First-principles data

At the RPBE-D3//r2SCAN+rVV10 level, α-cristobalite SiO₂(101) (4.9 single silanols per nm²) with adsorbed ReF₆ (molecular adsorbate, areal density 0.61 nm⁻²) (remark: the same calculation in r2SCAN+rVV10 missed its lab check) shows an adsorption energy (negative if bound) of -0.27 eV.
At the rev-vdW-DF2//r2SCAN+rVV10 level, ZnMe2 adsorbed on hydroxylated wurtzite ZnO(0001), with 5.6 bridging OH per nm² (coverage 0.92 per nm², intact) (remark: not checked against measurements; the slab has an unscreened polarization field; at best metastable, as a reacted form is lower in r2SCAN+rVV10; a bond of the surface opens) shows an adsorption energy (negative if bound) of -0.64 eV.
According to r2SCAN+rVV10, AlCl₃ adsorbed on an amorphous HfO₂ surface carrying 6.7 F per nm² (molecular adsorbate, areal density 0.84 nm⁻²) (remark: not checked against measurements; one small patch, and a learned potential made the glass; counts from the monomer, though the vapour can be largely dimers; the surface is metastable, as it has a lower form) has an adsorption energy (negative if bound) of -2.34 eV.
At the r2SCAN+rVV10 level, ethanol vapor adsorbed on unpassivated Ru(0001) (molecular adsorbate, areal density 0.99 nm⁻²) (remark: this method missed its lab check) shows an adsorption energy (negative if bound) of -1.01 eV.
According to HSE06-D3//r2SCAN+rVV10, BF₃/Si(100)-(2×1)-F (one F bonded to each dimer atom) (molecular adsorbate, areal density 0.85 nm⁻²) (remark: not checked against measurements) has an adsorption energy (negative if bound) of -0.24 eV.
According to RPBE-D3//r2SCAN+rVV10, AlMe2Cl adsorbed on bare α-Al2O3(1-102) (molecular adsorbate, areal density 0.82 nm⁻²) (remark: not checked against measurements; counts from the monomer, though the vapour can be largely dimers) has an adsorption energy (negative if bound) of -2.59 eV.
At the r2SCAN+rVV10 in VASP level, MeOH adsorbed on hydroxylated monoclinic ZrO2(-111), with 4.5 bridging OH per nm² (molecular adsorbate, areal density 0.75 nm⁻²) (remark: not checked against measurements; a bond of the surface opens) shows an adsorption energy (negative if bound) of -1.36 eV.
At the r2SCAN+rVV10//rev-vdW-DF2 level, N(CH₃)₃ on Ir(111) (remark: the same calculation in rev-vdW-DF2 missed its lab check) shows an adsorption energy E_ads (negative = bound) of -1.71 eV and a ΔE_f (vs. CH₄(g), NH₃(g), H₂(g)) of 1.25 eV.
At the HSE06-D3//r2SCAN+rVV10 level, F₂-adsorbed hydroxylated anatase TiO₂ (001) surface, 4.7 terminal OH groups/nm² (molecular adsorbate, areal density 0.78 nm⁻²) (remark: not checked against measurements; the real surface's reconstruction is left out; at best metastable, as a reacted form is lower in r2SCAN+rVV10) shows an adsorption energy (negative if bound) of 0.05 eV.
At the optB88-vdW//rev-vdW-DF2 level, Mo(CH2CHCH2)Cp(CO)2 adsorbed on Mo(110) (remark: the same calculation in rev-vdW-DF2 missed its lab check) shows an adsorption energy E_ads (negative = bound) of -4.85 eV and a formation energy relative to Mo(s), CH₄(g), H₂O(g) and H₂(g) of 7.36 eV.
According to RPBE-D3//r2SCAN+rVV10, TiCl4 adsorbed on GaAs(100)-(2×2), ending in As dimers with one H each (coverage 0.78 per nm², intact) (remark: not checked against measurements) has an adsorption energy (negative if bound) of -0.69 eV.
At the r2SCAN+rVV10//rev-vdW-DF2 level, C₂H₆ on Pt(111) (remark: the same calculation in rev-vdW-DF2 missed its lab check) shows an adsorption energy E_ads (negative = bound) of -0.39 eV and an E_form using CH₄ gas and H₂ gas as references of 0.42 eV.